{"compound": "Ti3AlC(001)/m-HfO2(001)/Ti3AlC(001) stack", "system": "mean line of the regular C atoms inside the electrode in a stack", "method": "PBEsol on r2SCAN geometries", "remark": "one small model of the interface", "σ of the initial-state C 1s core-level shifts over atoms [eV]": 0.04}
{"compound": "amorphous In-Zn-O with In:Zn = 1:1", "system": "O atom (bonded to 1 In and 3 Zn at 1.95 to 2.17 Å), sample 3, generated by quenching, no defect introduced", "method": "r2SCAN with semicore states", "remark": "such values missed their lab check; a learned potential made the glass", "oxygen-17 quadrupolar coupling C_Q [MHz]": -3.03}
{"compound": "Ge–Te bond cleavage in GeH2(OH)-TeGeH3 (a cluster model of GeTe) by OH⁻ in aqueous solution", "system": "3 extra explicit H2O, [etchant] = 1 M, associative alternative to the lowest pathway found", "method": "PBE0-D3(BJ)/SMD//B3LYP-D4", "remark": "this method missed its lab check", "activation free energy at 25 °C (largest rise from the reactants or any earlier minimum) [kJ mol⁻¹]": 47.9}
{"compound": "AlMe3 adsorbed on bare monoclinic HfO2(-111)", "system": "molecular adsorption, coverage 0.76 nm⁻²", "method": "r2SCAN+rVV10", "remark": "not checked against measurements; counts from the monomer, though the vapour can be largely dimers", "adsorption energy E_ads (negative = exothermic) [eV]": -2.38}
{"compound": "TaI3 adsorbed on Al-terminated Al3Ta(110)", "method": "detailed balance with unit sticking on optB88-vdW//rev-vdW-DF2", "remark": "the same calculation in rev-vdW-DF2 missed its lab check on binding energies", "log10 k_des(200 °C) in s⁻¹": -29.9, "log10 k_des(300 °C) in s⁻¹": -21.5, "log10 k_des(400 °C) in s⁻¹": -15.6}
{"compound": "uncovered (111) face of copper", "system": "Hf atom (bonded to 2 Cl and 10 C) of intact adsorbed HfCp2Cl2, adsorbate coverage of 1.14 per nm²", "method": "r2SCAN on r2SCAN+rVV10 geometries", "remark": "a charge-transfer final state, so the main line may lie higher", "q_Bader(Hf) with the core hole (hole charge included) [e]": 1.92, "increase in the adsorbate's Bader electron population with the core hole (an overestimate of the charge transfer)": 0.87}
{"compound": "zinc blende Si0.5Ge0.5", "system": "pair made of a hydrogen interstitial defect and a silicon vacancy (H_i–V_Si), an ordered alloy, charge -1, spin 1, about C3v symmetry, nucleus: H with 1 Ge at 1.53 Å, part of the defect, 2.71 Å from the atom with the most spin", "method": "r2SCAN on HSE06 geometries", "¹H Fermi contact coupling [MHz]": -0.07, "electron–nuclear dipolar coupling A_dip of ¹H (A∥ = A_iso + 2A_dip) [MHz]": 0.43, "net unpaired spin inside the atomic Voronoi polyhedron [electrons]": 0.065}
{"compound": "non-crystalline Ga2O3", "system": "O atom (bonded to 3 Ga; 2.99 Å from the defect) at an O vacancy (charge +2; the missing O was bonded to 3 Ga; nearest metals Ga at 2.1 Å, Ga at 2.1 Å, Ga at 2.3 Å, Ga at 2.7 Å and Ga at 3.1 Å)", "method": "r2SCAN", "remark": "such values missed their lab check; a learned potential made the glass", "oxygen-17 quadrupolar coupling C_Q [MHz]": 4.37, "electric-field-gradient (EFG) asymmetry η": 0.41}
{"compound": "amorphous SiO2 surface bearing 4.1 OH groups per nm²", "system": "reaction O-[C4H12NSi]* + Hf(NMe2)4 → O-Hf(NMe2)3* + [C4H12NSi]NMe2 (Hf(NMe2)4 = tetrakis(dimethylamido)hafnium) at a full inhibitor layer of bis(dimethylamino)dimethylsilane (bound by SiMe2(NMe2)2 + H* → SiC4H12N* + C2H7N; 2.1 per nm²), less one molecule per cell,, lateral cell area 1.45 nm², under 10 Pa of gas", "method": "transition-state theory on r2SCAN+rVV10", "remark": "not checked against measurements; one patch of a glass that a learned potential made; the reference layer relaxed to a lower form; the slab has a lower form; with estimated vibrations", "log10 of the site-normalised net rate (s⁻¹) at 150 °C, parallel reactions not considered": -15.0, "log10 of the site-normalised net rate (s⁻¹) at 250 °C, parallel reactions not considered": -13.2, "log10 of the site-normalised net rate (s⁻¹) at 350 °C, parallel reactions not considered": -11.9}
{"compound": "Si(001)-(2×1) slab with the remaining surface sites passivated by hydrogen", "system": "band of the rock of CH3 bonded to Si (mixed with the wag of SiH2 bonded to C and Ge; Si-C stretch of CH3 bonded to Si; the lower in wavenumber of 2 such; one mode per cell) at the reacting site after the step SiH3CH3(g) → SiH2CH3* + H* (at the two atoms of one dimer (bare Ge and bare Ge)), simulation cell of 2.4 nm²", "method": "PBEsol", "remark": "not checked against measurements; the product may have lower forms; rough, from few k-points", "absolute IR intensity A per cell (E ∥ surface, both directions summed) [km/mol]": 22}
{"compound": "CaNiGeH", "space_group": "P4/nmm, No. 129", "system": "crystal structure from r2SCAN", "method": "r2SCAN", "G/A (ballistic) across (001) [×10¹⁵ S/m²]": 0.0667, "G/A (ballistic) across (100) [×10¹⁵ S/m²]": 0.612, "G/A (ballistic) across (110) [×10¹⁵ S/m²]": 0.589, "G/A (ballistic) across (101) [×10¹⁵ S/m²]": 0.555, "G/A (ballistic) across (111) [×10¹⁵ S/m²]": 0.560}
{"compound": "β-Si3N4(0001) with 6.0 OH and 6.0 NH per nm²", "system": "etch step (*N)2(*NH)SiF + HF(g) → (*N)(*NH)SiF2 + *NH (HF breaking the Si-N back bond (to *N)), 1.50 nm² cell", "method": "transition-state theory on rev-vdW-DF2//r2SCAN+rVV10", "remark": "r2SCAN+rVV10 missed its lab check on barriers; the saddle may be that of another motion; the surface is metastable, as it has a lower form", "log base 10 of the number of barrier crossings per second per open site from the gas at 25 °C and 1 Torr": -11.2, "log base 10 of the number of barrier crossings per second per open site from the gas at 250 °C and 1 Torr": -5.6, "log base 10 of the number of barrier crossings per second per open site from the gas at 600 °C and 1 Torr": -2.6, "log10 of the forward rate constant (s⁻¹) at 25 °C, starting from the adsorbed reactant": -8.9, "log10 of the forward rate constant (s⁻¹) at 250 °C, starting from the adsorbed reactant": -0.2, "log10 of the forward rate constant (s⁻¹) at 600 °C, starting from the adsorbed reactant": 4.5}
{"compound": "the reaction CH* → C* + H* on Ni/Si-terminated NiSi(111)", "method": "harmonic transition-state theory on r2SCAN+rVV10//rev-vdW-DF2", "remark": "the same calculation in rev-vdW-DF2 missed its lab check on barriers", "log10 of the forward rate constant in s⁻¹ at 200 °C": -5.2, "log10 of the forward rate constant in s⁻¹ at 300 °C": -1.9, "log10 of the forward rate constant in s⁻¹ at 400 °C": 0.4}
{"compound": "the reaction Al(N(CH3)2)(iPr-amd)* → Al(iPr-amd)* + N(CH3)2* on Al/Ni-terminated NiAl(110)", "system": "iPr-amd: N,N'-diisopropylacetamidinate", "method": "harmonic transition-state theory on r2SCAN+rVV10//rev-vdW-DF2", "remark": "the same calculation in rev-vdW-DF2 missed its lab check on barriers; the saddle has no imaginary mode on a rigid slab; the saddle is mainly another motion than the bond's breaking", "log10 of the forward rate constant in s⁻¹ at 200 °C": 2.5, "log10 of the forward rate constant in s⁻¹ at 300 °C": 4.4, "log10 of the forward rate constant in s⁻¹ at 400 °C": 5.7, "base-10 logarithm of the per-site reverse rate constant in s⁻¹ at 300 °C and unit coverages": 9.2}
{"compound": "adsorbed cyclo[CH(SiH)CHCHCHCH] on the Si-terminated CoSi2(111) surface", "method": "rev-vdW-DF2", "nearest-neighbour Si_ads–Co_surf distance [angstrom]": 2.25, "shortest bond from adsorbate Si to surface Si [angstrom]": 2.39, "silicon–hydrogen bond length in the adsorbate [angstrom]": 1.50, "silicon–carbon bond length in the adsorbate [angstrom]": 1.95, "longest C–C bond in the adsorbed species [angstrom]": 1.49}
{"compound": "Si32P4O74 model of phosphosilicate glass with one phosphorus atom per eight silicon atoms", "system": "reaction Si-O + H2 → Si-H + H-O of one molecule with one Si-O bond, one site chosen for a low-lying TS, d(Si–O) = 1.63 Å, ∠Si–O–Si = 127°, 4 O on the attacked Si, 2 Si on the leaving O", "method": "r2SCAN+rVV10", "remark": "not checked against measurements; the glass is a bond-switching model", "energy of the unreacted molecule adjacent to the bond vs. the isolated molecule and guest-free glass [eV]": -0.11}